{"compound": "interstitial La in amorphous Al3O3N", "system": "q = +1, ensemble mean over amorphous models, lowest-energy site in each", "method": "DFT (r2SCAN)", "remark": "this method missed its lab check; a learned potential made the glass", "nearest-neighbour distance from La [angstrom]": 2.28}